Calculated properties

Crystal; Space group; System; Functional; Remark; Result
a-In–Ga–Zn–O with cation ratio In:Ga:Zn = 1:2:1; -; "In atom (neighbours O at 2.06, 2.09, 2.17, 2.19 and 2.24 Å; nearest metal Ga at 2.71 Å; 4.98 Å from the defect) at an O vacancy (charge +1; the missing O was bonded to 1 Ga and 3 Zn; nearest metals Zn at 1.8 Å, Zn at 1.8 Å, Zn at 2.1 Å, Ga at 2.7 Å and In at 3.5 Å)"; HSE06 on r²SCAN geometries; "not checked against measurements; a learned potential made the glass; it may ionize in a larger cell; this method's Ga and In couplings were 30 to 70% too small in two measured radicals; the isotropic part lacks core polarization; this form is never the stable one in HSE06"; "isotropic ¹¹⁵In hyperfine coupling 123 MHz; principal ¹¹⁵In hyperfine value (smallest in size) 121 MHz; principal ¹¹⁵In hyperfine value (middle in size) 122 MHz; principal ¹¹⁵In hyperfine value (largest in size) 126 MHz"
bare (0001) face of ruthenium; -; "tricarbonyl(1,3-cyclohexadiene)ruthenium adsorbed on a full inhibitor layer of aniline (bound by aniline → C6H6N* + ½ H2; 1.9 per nm²), less one molecule per cell,, cell footprint 1.57 nm²"; transition-state theory on optB88-vdW//r²SCAN+rVV10; "not checked against measurements; with estimated vibrations"; "Arrhenius activation energy of molecular desorption (250 °C) 3.63 eV; log10 of the rate constant of molecular desorption in s⁻¹ (150 °C) -22.4; log10 of the rate constant of molecular desorption in s⁻¹ (250 °C) -14.1; log10 of the rate constant of molecular desorption in s⁻¹ (350 °C) -8.5"
a-In–Ga–Zn–O with cation ratio In:Ga:Zn = 10:1:1; -; "O atom (bonded to 4 In; 3.90 Å from the defect) at interstitial H (charge +1; as a hydroxyl; nearest metals In at 2.6 Å, In at 2.6 Å, In at 3.0 Å, In at 3.1 Å and In at 3.2 Å)"; HSE06 on r²SCAN geometries; "such values missed their lab check; a learned potential made the glass; includes a lasting rearrangement of the glass"; quadrupole coupling C_Q of ¹⁷O -4.03 MHz
Pt(111)/w-Al₀.₆₇Sc₀.₃₃N(0001)/Pt(111) capacitor in short circuit; -; 8 cation planes thick, ordered alloy with zigzag chains of the rarer cation, fcc Pt strained to fit the film, abrupt single-domain model, with 1/3 N removed and 1/3 O added for each outermost cation at its top interface, polarized away from the top interface; r²SCAN+rVV10; the same calculation in HSE06 missed its lab check; "electron barrier (interface that the polarization points away from) 2.01 eV; electron barrier (interface that the polarization points toward) 2.21 eV; hole barrier (interface that the polarization points away from) 1.34 eV; hole barrier (interface that the polarization points toward) 1.14 eV"
gas-phase protolysis Ni(tmeda)Cl2 + HI → Ni(tmeda)ClI + HCl; -; tmeda: tetramethylethylenediamine; PBE0-D3(BJ)//ωB97X-D3(BJ); "the same calculation in ωB97M-V missed its lab check on activation energies; the saddle lies below the separated products"; activation enthalpy at 298 K (from separated reactants, triplet path) -20.3 kJ/mol
Si(100)-2×1 fully covered by H–Si–Si–OH dimers with the same orientation along the row; -; reaction OH* + aniline → NHPh* + H2O, supercell area 1.18 nm², p_gas = 10 Pa; transition-state theory on optB88-vdW//r²SCAN+rVV10; "r2SCAN+rVV10 missed its lab check on sticking probabilities; with estimated vibrations"; "log10 of the net rate per site in s⁻¹, ignoring competing reactions (150 °C) -9.5; log10 of the net rate per site in s⁻¹, ignoring competing reactions (250 °C) -8.0; log10 of the net rate per site in s⁻¹, ignoring competing reactions (350 °C) -7.0; log10 of the net rate per site in s⁻¹, ignoring competing reactions (450 °C) -6.2"
tetragonal BaTiO₃(001) film (space group P4mm) between two short-circuited SrO-terminated SrRuO₃(001) electrodes; -; 21 cation planes thick, ending in TiO2, cubic perovskite SrRuO3 strained to fit the film, abrupt single-domain model, at the interface that the polarization points away from; r²SCAN+rVV10; not checked against measurements; "areal density of contacts from the film's Ti to the electrode's Sr 25.4 per nm²; shortest length of contacts from the film's Ti to the electrode's Sr 3.40 Å; mean length of contacts from the film's Ti to the electrode's Sr 3.40 Å; areal density of contacts from the film's Ba to the electrode's Sr 6.4 per nm²; shortest length of contacts from the film's Ba to the electrode's Sr 3.90 Å; mean length of contacts from the film's Ba to the electrode's Sr 3.90 Å"
B2 AuLu; Pm-3m; DFT-r2SCAN optimised crystal structure; r²SCAN + spin-orbit coupling + Boltzmann transport with a constant mean free path; the same calculation in r2SCAN missed its lab check; ordinary weak-field Hall coefficient at 295 K (negative if electron-like) 0.642 ×10⁻¹⁰ m³/C
Al₃Nb; I4/mmm; TiAl3-type (D0_22), 0.2 at.% Al-rich; RPBE + dilute-defect thermodynamics; "the same calculation in r2SCAN missed its lab check on diffusion in compounds; a lower path may exist"; "effective activation energy at 300 °C of diffusion by the Nb vacancy, formation plus migration (in the basal plane) 4.18 eV; effective activation energy at 300 °C of diffusion by the divacancy, formation plus migration (in the basal plane) 4.54 eV"
(Al, F) co-substituted perovskite SrTiO₃ (1 Al on Ti sites and 1 F on O sites per 8 formula units); -; minimum-energy configuration among those sampled, fully optimized, P1 symmetry, a ≤ b ≤ c in pseudocubic notation, monodomain, clamped-cell response at 0 K; LDA; "the same calculation in r2SCAN+rVV10 missed its lab check; the cell is polar, so this may be a frozen ferroelectric's response; omits the quantum motion that keeps real SrTiO3 non-polar"; "lowest principal static permittivity 141; middle principal static permittivity 149; highest principal static permittivity 167"
lanthanum on hafnium's site in a stack of monoclinic HfO₂(001) sandwiched between Ti₃AlC(001) electrodes; -; 2.8 Å from the outer electrode plane, interface 1, nearest neighbours 6 O, 7.5×10¹³ per cm²; HSE06; "one site in one model; run without spin; a hybrid's energy for a metal is a doubtful reference; not checked against measurements"; formation energy at the electrode's Fermi level (against double hcp La and hcp Hf) -0.76 eV
HfO₄Si; I4₁/amd; interstitial C; DD-RSH-CAM; "a lower state may be missing; this method missed its lab check"; "transition level above valence band (+4/+2) 4.32 eV; transition level below conduction band (+4/+2) 4.55 eV; transition level above valence band (+2/0) 4.57 eV; transition level below conduction band (+2/0) 4.29 eV; transition level above valence band (0/-1) 5.42 eV; transition level below conduction band (0/-1) 3.45 eV"
CdF₂(111) slab; -; reaction Cd(CH3)* + F* → Cd vacancy + CdF(CH3)(g) at a top Cd atom (originally bonded to 7 F), simulation cell with a 1.50 nm² cross-section parallel to the surface; ωB97M-V//r²SCAN+rVV10; "not checked against measurements; a state may be metastable"; desorption energy of the etch product 3.03 eV
w-AlN; -; Fe at the Al position, isotropic average, defect density 1e20 cm-3, +1 charge state, 4 unpaired spins, electron-phonon scattering not included; PBEsol (partly with r²SCAN force constants) + T-matrix and Boltzmann transport; "the same calculation in r2SCAN missed its lab check on dopants that give free carriers; the defect's scattering is probably a little low; leaves out scattering by the defect's spin or reorientation; the force constants are rough; sensitive to a small gap between the defect's levels"; "lattice thermal conductivity at 200 K 174 W/(m K); lattice thermal conductivity at 400 K 98.5 W/(m K); lattice thermal conductivity at 600 K 71.5 W/(m K)"
aqueous conversion of [Ce(HO2)(H2O)7]³⁺ (distorted capped square antiprismatic, singlet, ligand bound by 1 O and 1 OH, protonated at coordinated O) to [Ce(HO2)(H2O)6]³⁺ (square antiprismatic, singlet, ligand bound by 1 O and 1 OH, protonated at coordinated O); -; "balanced by liquid water; ligand, in any protonation state: peroxide"; PBE0-D3(BJ)/SMD//B3LYP-D4 with no outer waters; not checked against measurements; standard Gibbs energy change at 25 °C 3.1 kJ/mol
gaseous NiCl2(OMe2); -; name: dichloro(dimethyl ether)nickel; ωB97X-D3(BJ); -; "Hirshfeld charge on the Ni atom 0.38 e; Hirshfeld charge on each Cl atom -0.28 e; Hirshfeld charge on the dimethyl ether ligand 0.19 e; Hirshfeld spin population on the Ni atom 1.72; Hirshfeld spin population on each Cl atom 0.12; Hirshfeld spin population on the dimethyl ether ligand 0.05"